When the gas-phase reaction GeF4(OMe2) → GeF4 + Me2O is calculated with r2SCAN-D4//PBE0-D3(BJ) (remark: not checked against measurements), the enthalpy of bond dissociation at 298 K is 46.5 kJ mol⁻¹. We ran PBE0-D3(BJ)/SMD//B3LYP-D4 on hydrolysis of the Si–O bond in the SiO2 cluster model Si(OH)3-OSiF3 by H2O in aqueous solution (pure water, 3 explicit water molecules added, via the associative pathway) (remark: this method missed its lab check) and found that its free energy of the pre-reaction complex with respect to the isolated reactants at 25 °C is 3.3 kJ mol⁻¹, its ΔG of TS1 for Si-O bond formation at 25 °C with respect to the separate reactants is 44.3 kJ mol⁻¹, its Gibbs free energy of the first intermediate (adduct) relative to the separated reactants at 25 °C is 31.6 kJ mol⁻¹, its Gibbs free energy change from the separated reactants to the second intermediate, an adduct, at 25 °C is 48.9 kJ mol⁻¹, its ΔG(separated reactants → Si-O cleavage TS3) at 25 °C is 73.1 kJ mol⁻¹ and its Gibbs free energy of the product complex relative to the separated reactants at 25 °C is 16.2 kJ mol⁻¹.